First-principles data

Task: estimate the OFR2 result for InAl2GaAs2P2 (Pmm2).
Answer: energy of mixing from InGa3As2P2 and InAl3As2P2 in the Pmm2 structure -0.037 meV/atom